Calculated properties

crystal & space group & method & modulus of elasticity in shear [GPa] & tensile modulus [GPa] \\
\hline
Ti$_3$O$_2$ & R$\bar{3}$c & DFT (r2SCAN) & 120 & 304 \\
Ni$_2$AlSi$_3$ & I$\bar{4}$2d & DFT (r2SCAN) & 89 & 226 \\
Cd$_2$Ge$_2$Te$_3$Se & R3m & r2SCAN+rVV10 & 18 & 48 \\
Si2OS3 & R-3 & r2SCAN+rVV10 & 14 & 36 \\
Nb$_2$Mo$_2$C$_3$ & C2/m & DFT (PBEsol) & 135 & 339 \\
Hf3Mn & Cmcm & DFT (r2SCAN) & 50 & 130 \\
TlYS$_4$ & I4/mcm & r2SCAN+rVV10 & 27 & 70 \\
ScTiAu$_4$ & P4/mmm & DFT (r2SCAN) & 50 & 135 \\